Compound	Symmetry	Case	Functional	Remark	Result
antipolar o-phase of ZrO₂ with space group P 2_1/b 2_1/c 2_1/a (Pbca)	-	clamped to the polar phase's (101) plane at 0% biaxial strain, in its own lowest orientation	r2SCAN+rVV10	-	mean Bader charge of Zr 2.69 e; mean Bader charge of O -1.35 e
interstitial Li in amorphous Ru₇₀Ta₃₀	-	relaxed from the largest voids, mean over sites	PBEsol on r2SCAN geometries	not checked against measurements; a learned potential made the glass	solution energy (against bulk Li) 0.46 eV; solution energy at the easiest hop's saddle (against bulk Li) 1.67 eV
a-In–Ga–Zn–O with cation ratio In:Ga:Zn = 2:1:3	-	Zn atom (bonded to 4 O; 3.07 Å from the defect) at an O vacancy (charge 0; the missing O was bonded to 1 Ga and 2 Zn; nearest metals Ga at 1.4 Å, Zn at 1.5 Å, Zn at 2.1 Å, Zn at 3.1 Å and In at 3.5 Å)	r2SCAN meta-GGA	not checked against measurements; a learned potential made the glass; with the core hole its sign may differ	initial-state Zn 1s binding-energy shift (relative to its element's mean in the defect-free film) 0.33 eV; initial-state Zn 1s binding-energy shift (relative to the same atom without the defect) 0.11 eV
CuI* → Cu* + I* on θ-CuAl₂(001) terminated by Al, C₂H₅-precovered at 6.2 per nm²	-	1.46 nm² cell	r2SCAN+rVV10//rev-vdW-DF2	this method puts whole depositions too far uphill; the surface itself rearranges; the layer rearranges into a higher form than its reference, and a lower one may exist; the layer rearranges into a lower form than its reference; an adsorbed atom has sunk below the surface; the layer has a lower arrangement that the search missed	reaction energy (each species adsorbed separately) -0.19 eV
COOH(ads) → CO₂(ads) + H(ads) on RuAl(110) with mixed Al/Ru termination	-	-	r2SCAN+rVV10//rev-vdW-DF2	the same calculation in rev-vdW-DF2 missed its lab check; the slab's lower magnetic state isn't used	activation barrier from the adsorbed reactant 1.02 eV
[RhCl(OH)(H₂O)₄]⁺(aq)	-	octahedral, singlet	ωB97M-V/SMD//B3LYP-D4 with no outer waters	-	intrinsic atomic orbital charge on Rh 1.29 e; intrinsic atomic orbital charge on the Cl ligand -0.54 e; mean intrinsic atomic orbital charge per water ligand 0.20 e; intrinsic atomic orbital charge on the hydroxide ligand -0.54 e; intrinsic atomic orbital charge on the most positive H 0.446 e
gaseous As(vinyl)3	-	name: trivinylarsine	G0W0@ωB97X-D3(BJ)//ωB97X-D3(BJ)	-	binding energy of occupied level 1 (counted from the highest, with levels of like energy grouped) 8.8 eV; binding energy of occupied level 2 (counted from the highest, with levels of like energy grouped) 10.0 eV; binding energy of occupied level 3 (counted from the highest, with levels of like energy grouped) 10.7 eV; binding energy of occupied level 4 (counted from the highest, with levels of like energy grouped) 11.4 eV; binding energy of occupied level 5 (counted from the highest, with levels of like energy grouped) 11.7 eV; binding energy of occupied level 6 (counted from the highest, with levels of like energy grouped) 13.8 eV
CH₃OH(ads) → CH₃(ads) + OH(ads) on Cp-precovered Mo(110) (2.3 (Cp) per nm²)	-	1.75 nm² cell	rev-vdW-DF2	this method missed its lab check on clean surfaces' barriers; the clean surface's cell may differ in width	energy of the transition state less that on the clean surface, both relative to the gas 0.06 eV
zinc-blende ZnTe	-	zinc-site germanium, neutral, 1e20 defects/cm³	r2SCAN + T-matrix and Boltzmann transport	this method missed its lab check	lattice thermal conductivity at 300 K (with only the defect's mass change) 18.0 W/(m K); lattice thermal conductivity at 300 K (with only the defect's force-constant change) 7.40 W/(m K)
hydrogen at an interstitial site near the junction of orthorhombic-phase HfO₂(100) and amorphous SiO₂	-	4.0 Å into the orthorhombic HfO2 from interface 2, bonded to 1 O at charge +1, bonded to 3 Hf at charge -2	HSE06 hybrid DFT	one site in one model; this method missed its lab check	transition level above valence band of orthorhombic HfO2 (+1/-1) 3.78 eV; transition level below conduction band of orthorhombic HfO2 (+1/-1) 2.25 eV; transition level above valence band of amorphous SiO2 (+1/-1) 4.19 eV; transition level below conduction band of amorphous SiO2 (+1/-1) 3.29 eV
initially unpassivated silver (111) surface with hydrogen adsorbed to an areal density of 20.8 atoms/nm²	-	0.86 nm² cell	r2SCAN+rVV10	a rebuilt layer, which a real surface needn't reach; from a provisional projection	mean H-Ag ICOHP (added H bonded to 3 Ag) -1.30 eV; mean H-Ag bond order ICOBI (added H bonded to 3 Ag) 0.19
α-Al2O3	R-3c	C on Al's site next to Hf on Al's site, in its lowest form at each charge	HSE06 hybrid DFT	not checked against measurements	relaxation volume (charge +2, Fermi level at the valence band top) 13.2 Å³; relaxation volume (charge +2, Fermi level at the conduction band bottom) 29.7 Å³; slope of the formation energy with tensile biaxial strain in the (001) plane (charge +2, Fermi level at the valence band top) -95 meV/%; slope of the formation energy with tensile strain under uniaxial stress along [100] (charge +2, Fermi level at the valence band top) -33 meV/%